Calculated properties

With DFT-r2SCAN, we obtain for hafnium diffusion by exchange with a vacancy in cubic Mo (#229) (Mo-site substitutional–vacancy pair, vacancy also on the Mo site) a hafnium Bader net charge in the minimum-energy state of 1.23 e, a μ(Hf) in the lowest-energy state of 0.0 Bohr magnetons, a relaxation volume Ω_rel of the lowest-energy state of -1.7 Å^3 and a closest Hf-Mo contact in the lowest-energy structure of 2.75 Å. Calculations on the fcc-Ir(111)/Os₂Al₃-structured Ru₂Al₃(110) heterointerface (bottom layer named first, 15:3 surface-cell coincidence, residual strain ≤ 2.1%, close-packed rows at 25° to those of the preceding crystal) with r2SCAN + Landauer transport (remark: this method missed its lab check on sharp joins of pure metals; an idealized interface) yield a RA of 2.10 fΩ m², a mean electron reflection probability for incidence from the lower Ir of 84.3 %, a ⟨R⟩ from the top Ru₂Al₃ side of 41.5 % and a Landauer conductance per unit area of 0.2998 ×10¹⁵ S/m². With r2SCAN-D4//ωB97X-D3(BJ), we obtain for the gas-phase dissociation CoCp(CO)(PH3) → CoCp(CO) + PH3 (remark: not checked against measurements; the double hybrid and the other functionals disagree) a D_0 of 1.29 eV. With rev-vdW-DF2, we obtain for a two-layer WSe₂/WSSe heterostack (bottom to top: WSe₂, then Se-W-S, on sites AbA CaC) (registry given bottom first, anions in caps, strained to a shared lattice constant a) (remark: not checked against measurements) an electrostatic potential difference (vacuum above minus vacuum below) of -666.2 mV, an interlayer shear mode of rigid layers of 15.1 cm^-1 and a rigid-layer breathing mode frequency of 26.1 cm^-1. With r2SCAN+rVV10, we obtain for the reaction MoCl5 → MoCl4* + Cl* at a full inhibitor layer of ethanol (bound by EtOH → C2H5O* + ½ H2; 5.7 per nm²), less one molecule per cell, on bare Ru(0001) surface (1.57 nm² surface unit cell) (remark: an unconfirmed saddle; the inhibitors move aside, over an unknown barrier) a transition-state Mo–Cl distance (reacting atoms) of 3.13 Å and a transition-state Cl–Ru distance (reacting atoms) of 2.41 Å. With PBEsol on r2SCAN geometries, we obtain for Ni interstitial in a-SiO₂ (charge state +1, averaged over cells) (remark: the same calculation in r2SCAN missed its lab check; a learned potential made the glass) a barrier for 10 Å migration out of its deepest site of 0.87 eV. With rev-vdW-DF2//r2SCAN+rVV10, we obtain for the etch step (*Ge)(*Si)(*SiF)SiF + HF(g) → (*Ge)(*Si)SiF2 + *SiHF (HF breaking the Si-Si dimer bond; Ge in place of one of the site's Si neighbours) on (2×1)-reconstructed Si(100) carrying one F on every dimer atom (surface unit cell of 1.18 nm²) (remark: r2SCAN+rVV10 missed its lab check on barriers) a reaction barrier with respect to the adsorbed reactant of 1.46 eV, a transition-state energy relative to the separated reactants of 1.13 eV and a reverse barrier of 2.60 eV. With r2SCAN-D4//ωB97X-D3(BJ), we obtain for the gas-phase ion-pair dissociation e⁻ + AsFBr₂ → AsBr₂⁺ + F⁻ + e⁻ (remark: not checked against measurements) a thermochemical threshold E_th(0 K) of 9.52 eV. With PBEsol ΔSCF on HSE06 geometries, we obtain for a Si atom (bonded to 1 N at 1.63 Å, 1 O at 1.64 Å, 1 Ge at 2.37 Å and 1 Si at 2.39 Å; bonded to the added N; 0.8 Å into the Si0.5Ge0.5 from the interface) at an O vacancy with added N (charge -1; 0.1 Å into the Si0.5Ge0.5 from the interface) in a stack of SiO₂ on strained Si₀.₅Ge₀.₅(001) lattice-matched in plane to Si (remark: atoms' shifts narrowly missed their lab check; one small model of the interface; the alloy is an ordered stand-in; includes a wider rearrangement of the stack; atoms move off their sites; the frozen core made Si's shifts 12% too large in test molecules) a ΔBE (Si 2p, same atom, with defect minus without) of -1.30 eV, an initial-state Si 2p binding energy shift relative to the same atom in the defect-free structure of -1.27 eV and a final-state relaxation contribution to the Si 2p BE shift vs. the same atom with no defect of -0.03 eV. With r2SCAN-D4//PBE0-D3(BJ), we obtain for the gas-phase reaction TeH(OtBu) → TeH + OtBu (remark: not checked against measurements; spin-orbit coupling is treated only roughly) a bond-breaking enthalpy at 298 K of 189.4 kJ mol⁻¹. Calculations on the gas-phase dissociative ionization e⁻ + AlMe2(StBu) → AlMe(StBu)⁺ + CH3 + 2 e⁻ with PBE0-D3(BJ)//ωB97X-D3(BJ) (remark: not checked against measurements) yield a thermochemical threshold E_th(0 K) of 9.35 eV. With r2SCAN ΔSCF on r2SCAN+rVV10 geometries, we obtain for a Cl atom (in ClZr; bonded to Zr) of the adsorbed product of the step O-H* + (O)2ZrCl2* → (O)3ZrCl* + HCl (earlier: ZrCl4 binds at O-H and loses Cl as HCl, then the grafted group loses Cl as HCl to another O-H) on amorphous SiO2 with 4.1 OH per nm² (coverage 0.69 per nm²) (remark: not checked against measurements; one small patch, and a learned potential made the glass; the surface is metastable, as it has a lower form; the product may have lower forms) a Cl 2p3/2 CLS vs. Zr-bonded Cl in gas-phase ZrCl₄ of -0.96 eV, a Cl 2p3/2 CLS in the initial-state approximation, relative to Cl bonded to Zr in isolated ZrCl₄ molecules of -0.51 eV and a final-state term of ΔBE(Cl 2p3/2) vs. gas-phase ZrCl₄ (reference Cl bonded to Zr) of -0.45 eV. With r2SCAN ΔSCF, we obtain for the nearest metal to an H on metal at an O vacancy holding two H (charge +2) in amorphous In-Ga-Zn oxide (In:Ga:Zn = 1:1:2) (remark: not checked against measurements; a learned potential made the glass; some sites include a lasting rearrangement of the glass) a 1-sigma scatter of the Zn 2p core-electron binding energy shift (ΔCEBE) across 4 sites where the atom concerned is zinc of 0.26 eV. With r2SCAN-D4//ωB97X-D3(BJ), we obtain for the gas-phase dissociation Pt(PMe3) → Pt + PMe3 (remark: not checked against measurements; includes a large, rough spin-orbit shift; a ground state's spin is unsure) a D_0 of 3.51 eV. Calculations on a (001) superlattice of rutile TiO2 and SnO2 (2 and 1 cation planes in turn, stress-free, space group P21/c) with DD-PBE0 on r2SCAN+rVV10 geometries (remark: not checked against measurements; the rutile cell can't hold a distortion that may lower it) yield a computed energy gap of 3.13 eV. Calculations on HF attack on a Si(OH)₂F-OSiH₃ cluster representing SiO₂ with Si–O bond rupture in aqueous medium (no further explicit waters, etchant at 1 mol/L, associative path) with ωB97M-V/SMD//B3LYP-D4 (remark: this method missed its lab check; the change with temperature is unreliable) yield an effective activation Gibbs energy at 80 °C (maximum rise above the lowest preceding minimum, reactants included) of 101.4 kJ mol⁻¹ and a log10 of the reaction rate per bond in 1/s from the Eyring equation at 80 °C with 1 M etchant of -2.1. Calculations on the gas-phase dissociative electron attachment e⁻ + TaEtCl3 → TaCl3⁻ + C2H5 with B2GP-PLYP-D3(BJ)//ωB97X-D3(BJ) (remark: not checked against measurements; a ground state's spin is unsure) yield a thermochemical threshold E_th(0 K) of 1.51 eV. With HSE06 (relaxed in HSE06), we obtain for interstitial O in amorphous In-Ga-Zn-O with an In:Ga:Zn atomic ratio of 4:2:3 (at a site where it rests at charge 0 as a peroxide ion, with O bonded to Ga at 1.96 Å, In at 2.19 Å, and O bonded to In at 2.09 Å, Zn at 2.19 Å, In at 2.64 Å) (remark: a learned potential made the glass; not checked against measurements, and a related check on crystals missed; the RPA puts such levels lower in energy; one site in one model; includes a lasting rearrangement of the glass) a (0/-2) thermodynamic transition level below the conduction band edge of 1.07 eV. With HSE06 on r2SCAN geometries, we obtain for an In atom (bonded to 5 O and 1 H; to 6 O without the defect; 1.96 Å from the defect) at an O vacancy holding two H (charge +2; as one H on metal and a hydroxyl; the missing O was bonded to 3 In and 1 Ga; nearest metals In at 2.1 Å, Ga at 2.1 Å, In at 2.4 Å, In at 2.6 Å and In at 3.3 Å) in amorphous oxide of In and Ga in the atomic ratio 2:1 (remark: such values missed their lab check, which had only other elements; a learned potential made the glass; the sign means little, as η is near 1) a quadrupole coupling constant C_Q of ¹¹⁵In of 148 MHz. With r2SCAN + SOC, we obtain for tetragonal Hf₂Ni₂Sn (#136) (geometry optimized at the r²SCAN level) a Sharvin conductance per unit area through the (001) plane of 0.310 ×10¹⁵ S/m², a Sharvin conductance per unit area through the (100) plane of 0.214 ×10¹⁵ S/m², a Sharvin conductance per unit area through the (110) plane of 0.211 ×10¹⁵ S/m², a Sharvin conductance per unit area through the (101) plane of 0.277 ×10¹⁵ S/m² and a Sharvin conductance per unit area through the (111) plane of 0.262 ×10¹⁵ S/m². With ωB97M-V/SMD//B3LYP-D4, we obtain for NH₃-assisted hydrolysis of the Ta–O bond in the Ta₂O₅ cluster model TaO(OH)₂-OTaO(OH)₂ in aqueous solution (reactants plus 3 explicit H2O, etchant conc. 1 M, hydrolysis route) (remark: this method missed its lab check; the change with temperature is unreliable; rough, as its top isn't a saddle; the metal has fewer neighbors than in many solids, so may react far more easily than its film; the metal may hold too few waters; ωB97M-V's barriers on metals are below measured ones; forms with a further bridge, which can be much lower, were left out) an effective activation Gibbs energy at 80 °C (maximum rise above the lowest preceding minimum, reactants included) of 65.7 kJ mol⁻¹ and a log10 of the reaction rate per bond in 1/s from the Eyring equation at 80 °C with 1 M etchant of 3.2. With HSE06 on r2SCAN geometries, we obtain for SiC (polytype 4H, P63mc) with 7.6×10²⁰ cm⁻³ of Te impurities at 1.56% occupancy of the Si sublattice (ordered array of neutral impurities on hexagonal (h) sites, 4 nearest-neighbor C, pure host's r2SCAN lattice, local symmetry 3m, spin-orbit coupling neglected) (remark: not checked against measurements; another form is close in energy, and other methods may prefer it) a VBM shift upon doping, with host-core alignment of -0.030 eV, a valence-band-edge spectral weight after doping of 99 %, a Te-projected weight of the valence-band edge of 0.6 %, a doping-induced conduction band edge shift (aligned at the host cores) of -0.020 eV, a band-unfolding weight of the CBM state of 84 % and a Te character of the CBM of 3.4 %. With HISS, we obtain for interstitial H in amorphous In-Ga-Zn-O with an In:Ga:Zn atomic ratio of 2:3:1 (174-atom supercell, sample 4, E_F at the CBM, referenced to ½H₂) (remark: a learned potential made the glass; not checked against measurements) a defect formation energy at the lowest-energy site, q = +1 of -0.91 eV and a most-stable-site formation energy (charge -1, only hydridic H counted at -1) of 0.39 eV. With r2SCAN+rVV10, we obtain for AlMe2(OiPr) adsorbed on a free monolayer of h-BN (non-dissociative adsorption, θ = 0.74 nm⁻²) a shortest bond from adsorbate Al to surface N of 2.09 Å, a shortest bond from adsorbate O to surface B of 1.64 Å, a largest Al-O bond length change upon adsorption of 0.101 Å, a largest C-O bond length change upon adsorption of 0.021 Å and a largest Al-C bond length change upon adsorption of 0.016 Å. Calculations on the gas-phase dissociative ionization e⁻ + SiCl2(NHMe2) → SiCl2 + HNMe2⁺ + 2 e⁻ with r2SCAN-D4//ωB97X-D3(BJ) (remark: not checked against measurements) yield a thermochemical threshold E_th(0 K) of 9.16 eV. With LAK on r2SCAN geometries, we obtain for an O atom (neighbours Ga at 1.90 Å (which has 4 O), Ga at 2.00 Å (4 O), Ga at 2.12 Å (4 O), Ga at 2.14 Å (5 O); 2.28 Å from the defect) at an O vacancy (charge 0; the missing O was bonded to 3 Ga; nearest metals Ga at 1.5 Å, Ga at 1.7 Å, Ga at 2.0 Å, Ga at 2.8 Å and Ga at 3.1 Å) in glassy Ga₂O₃ (remark: such values missed their lab check; a learned potential made the glass) a ¹⁷O quadrupolar coupling constant C_Q of -3.60 MHz and an EFG asymmetry parameter η of 0.23. Calculations on an O atom (bonded to 1 In, 1 Ga and 1 Zn; 3.08 Å from the defect) at an O vacancy holding one H (charge +1; as H on metal; the missing O was bonded to 1 In, 1 Ga and 1 Zn; nearest metals Zn at 1.9 Å, In at 2.2 Å, Zn at 2.7 Å, Ga at 2.9 Å and In at 3.2 Å) in low-density amorphous structure of InGaZnO₄ at 5.24 grams per cubic centimetre with DFT-r2SCAN (remark: not checked against measurements; a learned potential made the glass; without the cell's charged background, about 0.2 eV higher per unit of positive charge; with the core hole its sign may differ) yield an initial-state contribution to the O 1s binding energy shift from the average over O atoms in the defect-free film of 0.35 eV and an O 1s BE shift (initial state only, same atom, defective minus pristine) of -0.04 eV. With RPBE//rev-vdW-DF2, we obtain for the reaction SiCl* + H* → HCl* + Si* on Si-terminated tetragonal WSi₂(112) a reaction barrier referenced to the separately adsorbed reactants of 1.54 eV. With DFT-r2SCAN, we obtain for an O vacancy near the interface of SiO2 on Si(001) (0.0 Å into the Si from interface 1, total charge +1, reaction: Si-H-Si → Si-Si + H on a nearby anion) (remark: one path at one site in one model; more than one step, with one saddle converged; not checked against measurements) an E_a (forward) of 1.50 eV and a reverse barrier of 1.08 eV. Calculations on Rh deposition on the Rh(211) substrate by thermal ALD with Rh(acetylacetonate)(CO)₂, O₂ and H₂ dosed in that order (doses: 10 Pa for 2 s then 100 Pa for 10 s then 100 Pa for 10 s, with 5 s purges, acac: acetylacetonate) with a mean-field microkinetic model on RPBE//rev-vdW-DF2 (worse than guessing on published processes) (remark: this model missed its lab check; every site acts as a step edge in the model; the precursor already loosens a ligand as it lands; the model has no sink for the precursor's carbon, so any that stays limits growth; saturation is unsure, as dense layers rebuild the surface; self-limited growth) yield a net Rh gain per ALD cycle at a substrate temperature of 200 °C of 3.3 atoms/nm² and a net Rh gain per ALD cycle at a substrate temperature of 300 °C of 3.1 atoms/nm². With rev-vdW-DF2, we obtain for the reaction Ti(CH3CH(CH3)O)(NH3)* → Ti(CH3CH(CH3)OH)(NH2)* on N/Ti-terminated TiN(100) (remark: this method missed its lab check; a reactant or product has no intact minimum) an E_TS − E_IS, with the adsorbed reactant as initial state of 1.28 eV. With r2SCAN with a full core hole, we obtain for an O atom (neighbours Ga at 1.96 Å (which has 4 O), Zn at 2.01 Å (4 O), In at 2.05 Å (4 O); 1.81 Å from the defect) at an O vacancy (charge +2; the missing O was bonded to 3 In and 1 Ga; nearest metals Ga at 1.6 Å, In at 2.1 Å, In at 2.5 Å, In at 2.8 Å and In at 3.3 Å) in amorphous indium gallium zinc oxide with an atomic ratio of In:Ga:Zn = 4:1:1 (1 eV line broadening, absolute energy scale set by the measured peak of ZnO) (remark: not checked against measurements; a learned potential made the glass) an O K-edge absorption cross section at the 1st of 4 peaks of 1.07 Mb, a cross section at the 2nd of 4 maxima in the O K-edge NEXAFS of 0.67 Mb, a peak absorption cross section σ_peak at the oxygen K edge (3rd peak out of 4) of 0.47 Mb and an oxygen K-edge X-ray absorption cross section at peak 4 of 4 of 0.54 Mb.